r2SCAN run on BeCd2Te3 [Cc, No. 9] finished: volume = 30.4 Å³/atom
HLE17 run on InAlS3 [R3c, No. 161] finished: calculated band gap = 1.96 eV
r2SCAN run on CaIr2SiP [I4mm] finished: resistivity from phonons at 300 K (in the basal plane) = 20.73 μΩ cm, resistivity from phonons at 300 K (along c) = 13.47 μΩ cm, electron-phonon coupling constant λ = 0.259, electrons' mean free path at 300 K = 11.91 nm
PBEsol run on MgCd2Zn2Se5 [I-4m2, No. 119] finished: bulk modulus = 56 GPa
r2SCAN-L run on MgHf2Zr [P4mm] finished: formation energy = 0.02 eV/atom
r2SCAN run on phi-AgIn2 [I4/mcm], -3% biaxial strain in the (110) plane finished: calculated band gap = 0.00 eV; vs experiment: unstrained AgIn2 (C16, I4/mcm): band gap = 0 eV (a metal, no gap)
HSE06 run on InAl3N4 [P3m1] finished: volume = 11.6 Å³/atom
LDA run on In5SnBi2SbTe [P1] (remark: doubtful: it includes the strain energy of another functional's geometry) finished: energy of mixing from In5SnSb3Te and In5SnBi3Te in the P1 structure = 0.474 meV/atom
HSE06 run on Ga3Al3B2As8 [R3m], on the lattice of Ga3Al3B2P8 finished: calculated band gap = 1.03 eV
PET-OMAD-S (machine-learned potential) run on D0a TiCu3, -1.5% uniaxial strain along [100] (remark: without LO-TO splitting) finished: highest zone-center phonon frequency = 273 cm-1
r2SCAN+D3(BJ) run on BaSrH2N2 [Amm2, No. 38] finished: volume = 16.4 Å³/atom
SOGGA11 run on Li2SrSiO4 [I-42m] finished: volume = 11.4 Å³/atom